Calculated properties

InGaZnO4 in the amorphous state, O atom (bonded to 2 In, 1 Ga and 1 Zn; 3.75 Å from the defect) at an O vacancy (charge +2; the missing O was bonded to 1 Ga and 3 Zn; nearest metals Zn at 2.1 Å, Zn at 2.6 Å, Zn at 2.7 Å, Ga at 2.9 Å and In at 3.5 Å) by DFT (r2SCAN) (remark: such values missed their lab check; a learned potential made the glass) => ¹⁷O QCC (C_Q) 3.03 MHz, EFG asymmetry parameter η 0.19